Task: estimate the PBEsol result for rhombohedral Mg2Cd3S4Se (R3m) (-0.75% biaxial strain parallel to (10-10)).
Answer: lowest optical phonon at the zone centre (negative if imaginary) 25.97 cm⁻¹

Q: What does r2SCAN give for orthorhombic Na5H4Cl (Immm)?
A: The lowest optical phonon at the zone centre (negative if imaginary) is 15.42 cm⁻¹, the mean electronic relative permittivity is 2.753 and the long-wavelength refractive index (mean over directions) is 1.659.

Q: What does PBEsol give for tetragonal Rh2PdAl (P4/mmm)?
A: The lowest optical phonon at the zone centre (negative if imaginary) is 136.5 cm⁻¹.

Task: estimate the r2SCAN result for trigonal MgCd7S8 (P3m1).
Answer: lowest optical phonon at the zone centre (negative if imaginary) 40.71 cm⁻¹, mean lattice thermal conductivity at 300 K 8.283 W/(m K), lattice thermal conductivity across the c axis at 300 K 8.104 W/(m K), lattice thermal conductivity along the c axis at 300 K 8.641 W/(m K) and mean lattice thermal conductivity at 300 K with a single isotope of each element 8.512 W/(m K)

Q: What does MACE-MPA-0 (machine-learned potential) give for tetragonal NiCuAl2 (I-4m2)?
A: The lowest optical phonon at the zone centre (negative if imaginary) is 154.3 cm⁻¹.

Q: What does rev-vdW-DF2 give for tetragonal PtS (P42/mmc) (-1% uniaxial deformation along [100])?
A: The lowest optical phonon at the zone centre (negative if imaginary) is 103.5 cm⁻¹.

Task: estimate the MACE-MPA-0 (machine-learned potential) result for monoclinic In2ZnSnN4 (Pm).
Answer: lowest optical phonon at the zone centre (negative if imaginary) 83.56 cm⁻¹

Task: estimate the r2SCAN result for YSc3Al4Ge4 (Cm).
Answer: lowest optical phonon at the zone centre (negative if imaginary) 112.1 cm⁻¹

Task: estimate the SevenNet-0 (machine-learned potential) result for monoclinic Cd2ZnSe3 (Cc).
Answer: lowest optical phonon at the zone centre (negative if imaginary) 37.96 cm⁻¹

Task: estimate the PBEsol result for monoclinic Bi2InO4F (C2/m).
Answer: lowest optical phonon at the zone centre (negative if imaginary) 56.17 cm⁻¹, mean electronic relative permittivity 6.043 and long-wavelength refractive index (mean over directions) 2.458

Q: What does PET-OMat-S (machine-learned potential) give for tetragonal VMnGa (I4mm) (-0.75% uniaxial deformation along [001])?
A: The lowest optical phonon at the zone centre (negative if imaginary) is 182.8 cm⁻¹.

Task: estimate the PBEsol result for tetragonal LaPtGe2Sn (I4mm).
Answer: lowest optical phonon at the zone centre (negative if imaginary) 57.91 cm⁻¹

Task: estimate the rev-vdW-DF2 result for hexagonal HfZr2 (P6/mmm).
Answer: lowest optical phonon at the zone centre (negative if imaginary) 89.30 cm⁻¹

Task: estimate the PBEsol+D3(BJ)+SOC result for cubic FrCdCl3 (Pm-3m).
Answer: lowest optical phonon at the zone centre (negative if imaginary) 45.76 cm⁻¹

Q: What does PET-MAD-S 1.6 (machine-learned potential) give for tetragonal MoRu5Si4 (P4/mmm)?
A: The lowest optical phonon at the zone centre (negative if imaginary) is 65.33 cm⁻¹.

Task: estimate the optB88-vdW result for cubic ScCuIn (F-43m).
Answer: lowest optical phonon at the zone centre (negative if imaginary) 167.6 cm⁻¹

Q: What does PBEsol give for tetragonal Ba2ScO3F (P4/nmm) (under uniaxial strain of -2.4% in the [001] direction, other dimensions fixed)?
A: The lowest optical phonon at the zone centre (negative if imaginary) is 43.33 cm⁻¹.

Task: estimate the r2SCAN result for tetragonal KNa2CuO2 (I4/mmm).
Answer: lowest optical phonon at the zone centre (negative if imaginary) 89.42 cm⁻¹, mean electronic relative permittivity 3.258, long-wavelength refractive index (mean over directions) 1.805 and birefringence (extraordinary less ordinary index) 0.055

Task: estimate the r2SCAN result for CaPtPb2O6 (Cmmm) (+4.5% uniaxial strain along [100], other dimensions held).
Answer: lowest optical phonon at the zone centre (negative if imaginary) 44.53 cm⁻¹

Task: estimate the r2SCAN+rVV10 result for trigonal HfZrPtS6 (P3m1).
Answer: lowest optical phonon at the zone centre (negative if imaginary) 22.84 cm⁻¹

Q: What does SevenNet-l3i5 (machine-learned potential) give for hexagonal Ta4V3 (P6/mmm)?
A: The lowest optical phonon at the zone centre (negative if imaginary) is 43.88 cm⁻¹.

Task: estimate the r2SCAN result for cubic MgTe (F-43m) (-2% uniaxial deformation along [110]).
Answer: lowest optical phonon at the zone centre (negative if imaginary) 239.7 cm⁻¹, mean lattice thermal conductivity at 300 K 17.72 W/(m K) and mean lattice thermal conductivity at 300 K with a single isotope of each element 18.71 W/(m K)

Task: estimate the r2SCAN result for chalcopyrite AgInSe2 (I-42d) (-3% uniaxial deformation along [110]).
Answer: lowest optical phonon at the zone centre (negative if imaginary) 22.78 cm⁻¹

Q: What does HSE06 give for tetragonal SrNiRuGe2 (I-4m2) (-1.5% biaxial strain parallel to (001))?
A: The lowest optical phonon at the zone centre (negative if imaginary) is 132.9 cm⁻¹.

Q: What does PBEsol give for tetragonal Rh4Ni2AlIn5 (I4/mmm)?
A: The lowest optical phonon at the zone centre (negative if imaginary) is 79.65 cm⁻¹.

Task: estimate the MACE-MPA-0 (machine-learned potential) result for Hf2Ti2As (P-3m1).
Answer: lowest optical phonon at the zone centre (negative if imaginary) 63.41 cm⁻¹

Task: estimate the rVV10 result for monoclinic HfPt2S2Se4 (Cm).
Answer: lowest optical phonon at the zone centre (negative if imaginary) 28.66 cm⁻¹

Task: estimate the PET-MAD-S 1.6+D3(BJ) (machine-learned potential) result for hexagonal LaFBr2 (P63/mmc) (+0.75% uniaxial deformation along [11-20]).
Answer: lowest optical phonon at the zone centre (negative if imaginary) 19.41 cm⁻¹

Q: What does PBEsol give for CsNa2BiBr6 (R3) (+2.4% biaxial strain in the (0001) plane, other dimensions held)?
A: The lowest optical phonon at the zone centre (negative if imaginary) is 28.84 cm⁻¹, the mean electronic relative permittivity is 3.362, the long-wavelength refractive index (mean over directions) is 1.834 and the birefringence (extraordinary less ordinary index) is -0.017.

Q: What does r2SCAN give for monoclinic LuInF4 (C2/c)?
A: The lowest optical phonon at the zone centre (negative if imaginary) is 35.81 cm⁻¹.

Q: What does MACE-MPA-0 (machine-learned potential) give for CuNi2Co3 (P4/mmm)?
A: The lowest optical phonon at the zone centre (negative if imaginary) is 106.8 cm⁻¹.

Q: What does LDA give for trigonal TiSTe (P-3m1) (-3% biaxial strain parallel to (0001))?
A: The lowest optical phonon at the zone centre (negative if imaginary) is 46.83 cm⁻¹.